Simulation summary

We ran r²SCAN on Sn3NiY in I4/mmm and found that its magnetic moment per atom is 0.00 μ_B/atom. We ran r²SCAN on MgTi2ON2 in I4/mmm and found that its D_calc is 4.80 g cm⁻³, its decomposition energy ΔE_d (compound minus competing phases) is 28 meV/atom, its atomisation energy per atom is 6.17 eV/atom and its D(E_F) is 0.23 per eV per atom. We ran r²SCAN on Ni2ScTb2 in R-3 and found that its cell volume per atom is 20.8 A^3/atom. When NiCu8Ca7O16 in Pmm2 is calculated with r2SCAN+U, the compression modulus is 127 GPa.